{"formula": "Ge(111) surface with each topmost Ge atom bonded to one H atom", "case": "etch step (*Ge)GeHCl2 + H2O(g) → *GeH + GeHCl2(OH)(g) (H2O breaking the last Ge-Ge back bond), 1.25 nm² cell", "xc": "r2SCAN+rVV10", "Ge-O distance at the transition state (a bond that the reaction forms) [Å]": 1.94, "Ge-H distance at the transition state (a bond that the reaction forms) [Å]": 2.09, "scissile O–H bond length in the transition structure [Å]": 1.05, "TS bond distance of the Ge–Ge bond cleaved in the reaction [Å]": 3.25}
{"formula": "the reactant complex of the gas-phase abstraction Co(EtCp)2 + H → Co(cyclo[C(CHCH3)CHCHCHCH])(EtCp) + H2", "case": "triplet", "xc": "PW6B95-D3(BJ)//ωB97X-D3(BJ)", "remark": "not checked against measurements", "ΔH(298 K) relative to separated reactants [kJ mol⁻¹]": -94.5}